Calculated properties

1. copper diselenide (P6<sub>3</sub>/mmc): r²SCAN daylight transmittance of a 10 nm film 51 %
2. Y2SnN (P63/mmc): r²SCAN daylight transmittance of a 10 nm film 30 %